Ga2 La1 O6 Y1 [P4/mmm, #123]; HSE06; calculated band gap 4.42 eV
ScAl2BAs4 [P3m1]; PBE; calculated band gap 0.24 eV